Ga2AlN3 [P63mc] | GGA-PBEsol | ρ: 5.213 g/cm^3 | mean nearest-neighbour distance: 1.919 Å | a: 3.158 Å | c-axis length: 15.38 Å